First-principles data

* ZrTiS6, sheet, +1.5% biaxial strain in its plane: LAK (remark: doubtful) ionization potential 6.23 eV